Task: estimate the PW91 result for the (11-20) hexagonal HfMoN2 surface (P-6m2) (5.4 Å film) (remark: doubtful: it includes the strain energy of another functional's geometry).
Answer: γ_surf 0.96 J/m²